We ran PBE+D3(BJ) on Ga₃InSSe₃ [P3m1, trigonal] (+1.5% [0001] uniaxial strain, lateral dimensions fixed) and found that its me* is 0.12 mₑ. We ran DFT-PBE on Au₆BiIn₄Sn [C2/m, monoclinic] ((010)-plane biaxial strain: -2.4%) (remark: doubtful) and found that its energy relative to the unstrained structure is 7.057 meV/atom.